DFT results

We ran r²SCAN with spin–orbit coupling on KIn2F7 in Immm and found that its magnitude of the valence-band spin splitting is 0.00 meV, its valence-band spin-splitting strength α$_{v}$ is 0.00 eV Å, its magnitude of the conduction-band spin splitting is 0.00 meV and its conduction-band spin-splitting coefficient α is 0.00 eV Å.

We ran r²SCAN with spin–orbit coupling on RhNbO4 in C2/m and found that its magnitude of the valence-band spin splitting is 0.00 meV, its valence-band spin-splitting strength α$_{v}$ is 0.00 eV Å, its magnitude of the conduction-band spin splitting is 0.00 meV and its conduction-band spin-splitting coefficient α is 0.00 eV Å.

We ran r²SCAN with spin–orbit coupling on Tl$_{2}$Ag$_{2}$CdF$_{6}$ in C2/m, no. 12 and found that its magnitude of the valence-band spin splitting is 0.00 meV, its valence-band spin-splitting strength α$_{v}$ is 0.00 eV Å, its magnitude of the conduction-band spin splitting is 0.00 meV and its conduction-band spin-splitting coefficient α is 0.00 eV Å.

When LiBH$_{4}$ (lithium tetrahydridoborate) in Ama2, no. 40 is calculated with r²SCAN with spin–orbit coupling, the magnitude of the valence-band spin splitting is 0.00 meV and the magnitude of the conduction-band spin splitting is 0.00 meV.

We ran r²SCAN with spin–orbit coupling on C$_{10}$H$_{8}$Br$_{2}$HgN$_{2}$S$_{2}$ in C2/c, no. 15 and found that its magnitude of the valence-band spin splitting is 0.00 meV, its valence-band spin-splitting strength α$_{v}$ is 0.00 eV Å, its magnitude of the conduction-band spin splitting is 0.00 meV and its conduction-band spin-splitting coefficient α is 0.00 eV Å.

We ran r²SCAN with spin–orbit coupling on C$_{5}$H$_{6}$N$_{2}$O$_{2}$ in Ibam, no. 72 and found that its magnitude of the valence-band spin splitting is 0.00 meV, its valence-band spin-splitting strength α$_{v}$ is 0.00 eV Å, its magnitude of the conduction-band spin splitting is 0.00 meV and its conduction-band spin-splitting coefficient α is 0.00 eV Å.

When C$_{13}$H$_{19}$NO$_{3}$ in P2$_{1}$, no. 4 is calculated with r²SCAN with spin–orbit coupling, the magnitude of the valence-band spin splitting is 0.00 meV and the magnitude of the conduction-band spin splitting is 0.00 meV.

When K$_{2}$SrI$_{2}$Cl$_{2}$ in I4/mmm, no. 139 is calculated with r²SCAN with spin–orbit coupling, the magnitude of the valence-band spin splitting is 0.00 meV, the valence-band spin-splitting strength α$_{v}$ is 0.00 eV Å, the magnitude of the conduction-band spin splitting is 0.00 meV and the conduction-band spin-splitting coefficient α is 0.00 eV Å.

We ran r²SCAN with spin–orbit coupling on BaGa4O7 in Pmn21 and found that its magnitude of the valence-band spin splitting is 0.00 meV and its magnitude of the conduction-band spin splitting is 0.00 meV.

We ran r²SCAN with spin–orbit coupling on K$_{2}$Li$_{2}$CeO$_{4}$ in C2/m, no. 12 and found that its magnitude of the valence-band spin splitting is 0.00 meV, its valence-band spin-splitting strength α$_{v}$ is 0.00 eV Å, its magnitude of the conduction-band spin splitting is 0.00 meV and its conduction-band spin-splitting coefficient α is 0.00 eV Å.

We ran r²SCAN with spin–orbit coupling on Rb3SbO4 in I-42m and found that its magnitude of the valence-band spin splitting is 0.00 meV and its magnitude of the conduction-band spin splitting is 0.00 meV.

We ran r²SCAN with spin–orbit coupling on C$_{10}$H$_{13}$Cl$_{2}$NO$_{4}$ in P-1, no. 2 and found that its magnitude of the valence-band spin splitting is 0.00 meV, its valence-band spin-splitting strength α$_{v}$ is 0.00 eV Å, its magnitude of the conduction-band spin splitting is 0.00 meV and its conduction-band spin-splitting coefficient α is 0.00 eV Å.

When RbTaN$_{2}$ in I-42d, no. 122 is calculated with r²SCAN with spin–orbit coupling, the magnitude of the valence-band spin splitting is 0.00 meV and the magnitude of the conduction-band spin splitting is 3 meV.

We ran r²SCAN with spin–orbit coupling on Ca$_{2}$YPaSb$_{4}$ in P2/m, no. 10 and found that its magnitude of the valence-band spin splitting is 0.00 meV, its valence-band spin-splitting strength α$_{v}$ is 0.00 eV Å, its magnitude of the conduction-band spin splitting is 0.00 meV and its conduction-band spin-splitting coefficient α is 0.00 eV Å.

We ran r²SCAN with spin–orbit coupling on NaLi6BiO6 in R-3m and found that its magnitude of the valence-band spin splitting is 0.00 meV, its valence-band spin-splitting strength α$_{v}$ is 0.00 eV Å, its magnitude of the conduction-band spin splitting is 0.00 meV and its conduction-band spin-splitting coefficient α is 0.00 eV Å.

When RbCdSbF$_{6}$ in P3, no. 143 is calculated with r²SCAN with spin–orbit coupling, the magnitude of the valence-band spin splitting is 2 meV, the magnitude of the conduction-band spin splitting is 21 meV and the conduction-band spin-splitting coefficient α is 0.22 eV Å.